DFT results

Task: estimate the optB88-vdW result for S4Se2Sn2Zr (space group #156) (+1.5% uniaxial strain along [11-20]).
Answer: volume 24.7 A^3/atom